When InP (indium(III) phosphide) (space group I-4m2) (biaxially strained by -0.5% in the (001) plane) is calculated with DFT (PBE), the lattice constant a is 4.192 Å and the lattice constant c is 5.986 Å. We ran DFT (PBE) on Ge substituting for Ga in InGaPSb (space group R3m) (1 in 7) and found that its lattice constant a is 4.303 Å, its lattice constant c is 21.36 Å, its mean distance from the doped site to its 4 nearest neighbours is 2.732 Å and its change in volume per atom is 0.478 %.